According to PET-OMat-S (machine-learned potential), orthorhombic PdPtFe2 [Pmm2] has a formation energy of -0.14 eV/atom.

According to DFT-PBEsol, CoAl [Pmm2] has a magnetic moment of 0.40 μB/atom.

At the DFT-PBEsol level, monoclinic ordered Zr0.5Hf0.5O2 [P21/m] (remark: doubtful) shows a hole mass (harmonic mean over directions) of 1.443 m_e.

According to rSCAN, tetragonal NiPtGeSi [P4mm] (remark: doubtful: it includes the strain energy of another functional's geometry) has a formation energy of -0.31 eV/atom.

At the DFT-PBE level, rhombohedral MoTaC2 [R-3m] shows a density of states within about 0.2 eV of the Fermi level of 0.450 states/eV per atom and a mean Fermi velocity of 5.687 10⁵ m/s.

At the RPBE level, tetragonal Al3CuLa [I4mm] shows a density of states within about 0.2 eV of the Fermi level of 0.285 states/eV per atom.

According to PET-OMat-S (machine-learned potential), GaB3SbAs3 [R3m] has an elastic constant C44 of 59.78 GPa, a Poisson's ratio (Hill average) of 0.211, a Vickers hardness (empirical estimate) of 10.24 GPa, a longitudinal speed of sound in a polycrystal of 5.891 km/s, a transverse speed of sound in a polycrystal of 3.564 km/s and an elastic Debye temperature of 452.3 K.

Experimentally, unstrained CuTh2 (I4/mcm) has a band gap of 0 eV (a metal, no gap). According to DFT (LDA), tetragonal CuTh2 [I4/mcm] (lattice fixed to that of Th2Au) has a calculated band gap of 0.00 eV.

At the WC level, orthorhombic WHf3O8 [Pmmm] (biaxial ε∥ = +2%, (001) plane) (remark: doubtful: the average over energy may be far from the value at the Fermi level itself, and can even change the other way) shows a density of states within about 0.4 eV of the Fermi level of 0.409 states/eV per atom.

According to DFT-r2SCAN, trigonal ordered ZnS0.625Se0.375 [P3m1] (ε_[1-100] = -2%, uniaxial) has a volume of 20.5 Å³/atom.

In the lab, BaTe (Fm-3m) shows an electronic permittivity of 5.3 (rock-salt) and a refractive index of 2.44 (at 589 nm). According to DFT (LDA), rocksalt barium telluride has a mean electronic relative permittivity of 6.571, a long-wavelength refractive index (mean over directions) of 2.563 and a birefringence (extraordinary less ordinary index) of 0.000.

At the PBE+D4 level, L12 Al3Lu (lattice fixed to that of LuGa3) shows a mean Fermi velocity of 6.906 10⁵ m/s.

According to r2SCAN+SOC, cubic AgPt7 [Fm-3m] has a volume of 15.4 Å³/atom.

At the DFT-PBE level, α-quartz silicon dioxide [P3221] (ε_[11-20] = -1%, uniaxial) (remark: doubtful) shows a hole mass (harmonic mean over directions) of 3.422 m_e.

According to PET-OMat-S (machine-learned potential), hexagonal WTiPS [P-6m2] has a formation energy of -0.54 eV/atom.

At the DFT-PBEsol level, WC-type niobium mononitride [P-6m2] shows a density of states at the Fermi level of 0.115 states/eV per atom.

At the r2SCAN+rVV10 level, BaCuZrO4 [I4mm] (at 8 GPa) (remark: doubtful) shows a density of states within about 0.2 eV of the Fermi level of 0.091 states/eV per atom.

At the DFT-PBE level, orthorhombic ordered In0.25Sc0.75N [Pmm2] shows a static dielectric constant of 27.2.

According to DFT (LDA), PtPdGe2 [P21/m] (+3% uniaxial strain along [010], other dimensions held) has a calculated band gap of 0.00 eV.

According to DFT-PBE, tetragonal NbGaSr2O6 [P4/mmm] ([100]–[001] shear strain: +2.4%) has an energy relative to the unstrained cell of 2.055 meV/atom and a shear stress of 2.110 GPa.

At the DFT-PBEsol level, a nanosheet of Bi2MnTe4 shows an electron affinity of 4.16 eV.

According to CHGNet 0.3.0 (machine-learned potential), C11b Cr2Al [I4/mmm] (+1% uniaxial strain along [110]) (remark: without LO-TO splitting) has a highest zone-center phonon of 315 cm-1.

At the MS2 level, tetragonal ordered Re3Si0.5Ge0.5C [P4/mmm] shows a calculated band gap of 0.00 eV.

According to optB88-vdW, tetragonal Tl2BC2 [I4/mmm] has a density of states within about 0.2 eV of the Fermi level of 0.289 states/eV per atom.

According to DFT-PBE, ZrFe4P2 [P42/mnm] has a volume of 12.2 Å³/atom.

According to optB88-vdW, orthorhombic Fe2Mn2N [Cmmm] (-2.25% strain along the [001] axis, no transverse cell relaxation) has a density of states within about 0.2 eV of the Fermi level of 1.197 states/eV per atom, a spin polarisation near the Fermi level of 26.68 % and a largest spin moment on one atom of 1.893 μB.

According to DFT-PBEsol, monoclinic ordered In0.5Ga0.5Sb0.25As0.75 [Pm] has a lowest optical phonon at the zone centre (negative if imaginary) of 37.61 cm⁻¹.

According to DFT-PBEsol, trigonal Sn6CuAu5 [P-3m1] has a lattice constant a of 4.303 Å, a lattice constant c of 16.30 Å, a density of 11.19 g/cm³ and a mean distance to the nearest neighbour of 2.746 Å.

According to rigid-ion Morse (force field), monoclinic GeSi2O6 [C2] (biaxial ε∥ = -0.5%, (001) plane) has an energy relative to the unstrained cell of 0.165 meV/atom and a mean in-plane stress, positive in tension of -0.384 GPa.

At the DFT-PBE level, monoclinic SnPdAg2 [Pm] shows a formation energy of -0.11 eV/atom.

According to DFT-PBEsol, Ru2SnSeS2 [Pc] has a volume of 17.4 Å³/atom.

According to DFT-r2SCAN, tetragonal Ni2BaAs2 [I4/mmm] has a density of states at the Fermi level of 0.700 states/eV per atom.